compound & system & method & remark & result \\
\hline
HfO₂(-111) (monoclinic, fluorinated, 18.3 F/nm²) & one impact of a neutral 25 eV Ne atom, vertical incidence, aimed 0.1 Å from the highest Hf, line passing 0.54 Å from an F at z = +1.8 Å and 0.10 Å from an Hf at z = 0 (z up from the top), slab 0 K, depth below the host's top atom, negative above & r²SCAN molecular dynamics & one trajectory, not a mean & ΔE_pot(t = 184 fs) 9.46 eV \\
Si(100)-(2×1):H (one H per dimer atom) after exchange of 6.8 H per nm² for Cl & one impact of a neutral 25 eV Ar atom, normal impact, in-plane distance from the aim point 1.95 Å for Cl (height 1.9 Å) and 1.23 Å for Si (depth 2.5 Å), sample at 0 K, depths referenced to the topmost host atom, negative outward & r²SCAN molecular dynamics & one trajectory, not a mean & ΔE_pot(t = 670.3 fs) 8.03 eV \\
pristine TiN(100) & one impact of a neutral 15 eV Ar atom, θi = 0° from the normal, aim point 0.1 Å off the center of the widest top-layer gap, impact parameter b = 1.40 Å (top N) and 1.58 Å (top N), T_slab = 0 K, depth = 0 at the topmost host atom, positive downward & r²SCAN molecular dynamics & one trajectory, not a mean & ΔE_pot(t = 1.3 fs) -0.03 eV; ΔE_pot(t = 8.9 fs) -0.03 eV; ΔE_pot(t = 16.6 fs) 0.23 eV; ΔE_pot(t = 24.4 fs) 1.85 eV; ΔE_pot(t = 33.4 fs) 6.91 eV; ΔE_pot(t = 38.3 fs) 9.39 eV \\